First-principles data

Within rev-vdW-DF2, NO/Rh(111) precovered with hfac at a density of 1.3 nm⁻² (1.57 nm² cell, hfac: hexafluoroacetylacetonate) is found to have a minimum adsorbate–surface N–Rh distance of 2.02 Å and an intramolecular N–O bond length of the adsorbed species of 1.21 Å.